DFT results

Compound	Space group	Case	Method	Mean distance to the nearest neighbour [Å]	Mean distance from the Sn site to its 6 nearest neighbours [Å]
ordered SnS0.25Se0.5Te0.25	C2/m	using the Pb4SSe2Te cell parameters	DFT-r2SCAN	2.996	3.111